{"formula": "the reaction CH3OH* → CH2OH* + H* on Ir(111) precovered with 7.8 Cl per nm²", "case": "1.03 nm² cell", "xc": "harmonic transition-state theory on optB88-vdW//rev-vdW-DF2", "remark": "the same calculation in rev-vdW-DF2 missed its lab check on clean surfaces' barriers; the layer rearranges into a higher form than its reference, and a lower one may exist; the barrier may be too high, as the path starts above the reactants' lowest state; the search may have missed a lower arrangement of the layer", "log10 of the forward rate constant in s⁻¹ at 200 °C": 2.2, "log10 of the forward rate constant in s⁻¹ at 300 °C": 4.2, "log10 of the forward rate constant in s⁻¹ at 400 °C": 5.5, "300 °C reverse rate constant per site at unit coverages, log10(k/s⁻¹)": 9.0}
{"formula": "the reaction (CH3)3CNH2* → CH3C(CH2)(CH3)NH2* + H* on Ru(0001) precovered with 0.6 cymene per nm²", "case": "1.59 nm² cell, cymene: p-cymene", "xc": "harmonic transition-state theory on RPBE//rev-vdW-DF2", "remark": "may be too fast, as any rise to the separated fragments isn't counted", "log10 of the forward rate constant in s⁻¹ at 200 °C": 4.3, "log10 of the forward rate constant in s⁻¹ at 300 °C": 5.7, "log10 of the forward rate constant in s⁻¹ at 400 °C": 6.7}
{"formula": "reaction Zr(N(CH3)2)2* → Zr(N(CH3)2)* + N(CH3)2* on Al-terminated D023-ZrAl3(110)", "xc": "harmonic transition-state theory on rev-vdW-DF2", "remark": "this method missed its lab check on barriers; a much lower path may exist; no saddle was found on the path", "log10 of the forward rate constant in s⁻¹ at 200 °C": 2.2, "log10 of the forward rate constant in s⁻¹ at 300 °C": 4.2, "log10 of the forward rate constant in s⁻¹ at 400 °C": 5.6, "300 °C reverse rate constant per site at unit coverages, log10(k/s⁻¹)": 3.9}
{"formula": "SiH(CH3)3* → Si(CH3)3* + H* on acac-precovered Mo(110) (2.3 acac/nm²)", "case": "1.75 nm² cell, acac: acetylacetonate", "xc": "harmonic transition-state theory on rev-vdW-DF2", "remark": "this method missed its lab check on clean surfaces' barriers; the layer has a lower arrangement that the search missed; may be too fast, as any rise to the separated fragments isn't counted", "log10 of the forward rate constant in s⁻¹ at 200 °C": 5.1, "log10 of the forward rate constant in s⁻¹ at 300 °C": 6.0, "log10 of the forward rate constant in s⁻¹ at 400 °C": 6.7, "log10 of the unblocked reaction probability per gas-surface encounter at 300 °C (no blocking by the layer)": -6.3}
{"formula": "RhCl3(ads) → RhCl2(ads) + Cl(ads) on Rh(111) at a C2H5 precoverage of 5.0 nm⁻²", "case": "surface cell area 1.01 nm²", "xc": "harmonic transition-state theory on RPBE//rev-vdW-DF2", "remark": "an adsorbed state may be short-lived; it may split as it lands; no saddle, and the path may rise further; may be too fast, as any rise to the separated fragments isn't counted", "log10 of the forward rate constant in s⁻¹ at 200 °C": 9.4, "log10 of the forward rate constant in s⁻¹ at 300 °C": 9.9, "log10 of the forward rate constant in s⁻¹ at 400 °C": 10.3}
{"formula": "reaction Ru(C6H6)* → Ru(cyclo[CCHCHCHCHCH])* + H* on Al/Ru-terminated RuAl(110)", "xc": "harmonic transition-state theory on r²SCAN+rVV10//rev-vdW-DF2", "remark": "the same calculation in rev-vdW-DF2 missed its lab check on barriers; the slab's lower magnetic state isn't used", "log10 of the forward rate constant in s⁻¹ at 200 °C": 5.6, "log10 of the forward rate constant in s⁻¹ at 300 °C": 6.8, "log10 of the forward rate constant in s⁻¹ at 400 °C": 7.7}